DFT results

RPBE//r2SCAN+rVV10 run on Si(100)-(2×1)-H with singly H-terminated dimer atoms, reaction Si-H* + Ni(acac)2 → Si-Ni(acac)* + Hacac (ligand exchange on a hydrogen-ended surface), lateral cell area of 1.18 nm² (remark: not checked against measurements; a structure isn't fully relaxed; crowded by its periodic images) finished: activation barrier relative to the adsorbed state = 1.43 eV, ETS − E(separated reactants) = 1.88 eV, activation energy of the reverse reaction starting from the adsorbed products = 0.64 eV
r2SCAN+rVV10 run on α-cristobalite SiO₂(101) surface with a single-silanol density of 4.9 nm⁻², reaction O-Cu(acac)* + HCOOH → O-Cu(O2CH)* + Hacac (co-reactant's ligand exchange; following O-H* + Cu(acac)2 → O-Cu(acac)* + Hacac; the grafted Cu is bonded to one O of the surface), lateral cell area of 1.63 nm² (remark: this method missed its lab check on barriers; a higher saddle may lie on the way) finished: activation barrier relative to the adsorbed state = 1.13 eV, ETS − E(separated reactants) = 0.02 eV, activation energy of the reverse reaction starting from the adsorbed products = 0.20 eV, overall energy barrier including desorption (largest rise from any state to a later one) = 2.11 eV